DFT results

Compound & System & Method & Remark & lg(r_net / s⁻¹) per site, competing pathways excluded, T = 250 °C & lg(r_net / s⁻¹) per site, competing pathways excluded, T = 400 °C & lg(r_net / s⁻¹) per site, competing pathways excluded, T = 550 °C \\
\hline
bare Mo(110) surface & reaction MoO2Cl2 → MoO2Cl2* (between the inhibitors) at a full inhibitor layer of 1-hexyne (bound by BuCCH → C6H9* + ½ H2; 5.9 per nm²), less one molecule per cell,, 1.54 nm² periodic slab, gas held at 10 Pa & transition-state theory on r2SCAN+rVV10 & not checked against measurements; from a constrained structure, not a true saddle; the top may be a constrained point on the way into the layer; with estimated vibrations & -1.0 & -0.9 & -0.8 \\